Q: What does DFT (r2SCAN) give for Ni₅P₄ (pentanickel tetraphosphide) (space group P3m1)?
A: The ρ is 5.99 g/cm³, the decomposition energy (negative if stable) is 160 meV per atom, the crystal binding energy relative to isolated atoms is 4.43 eV atom⁻¹ and the density of states at the Fermi level is 0.45 per eV per atom.